First-principles data

| compound | symmetry | case | functional | remark | ρ_0 [μΩ cm] | residual electrical resistivity normalized by defect concentration [μΩ cm per % of sites] |
|---|---|---|---|---|---|---|
| W (wolfram) | Im-3m | random substitution of tungsten by vanadium, 6.0 defects per 100 lattice sites, static lattice, directionally averaged | PBEsol + Kubo-Greenwood | the extrapolation to zero broadening is over 20% unsure; may be somewhat high, as the method gives the perfect crystal a resistivity too; spin-orbit coupling, which is left out, would probably raise it | 0.87 | 0.14 |